First-principles data

## 2H beta-GaSe, nanosheet, 2 layers
PET-MAD-S 1.6+D3(BJ) (machine-learned potential) results
cleavage energy: 0.31 J m-2